With r2SCAN+SOC, we obtain for orthorhombic TaLi2CsSe4 [Ama2] a magnitude of the valence-band spin splitting of 0.00 meV, a valence-band spin-splitting coefficient α of 0.05 eV Å, a spin splitting of the conduction band of 14 meV and a conduction-band spin-splitting constant α of 0.20 eV Å. Calculations on orthorhombic CaGaO4B [Ccc2] with r²SCAN yield a C11 of 107 GPa, a C12 of 80.1 GPa, a C13 of 59.8 GPa, a C22 of 124 GPa, a C23 of 56.3 GPa and a C33 of 178 GPa.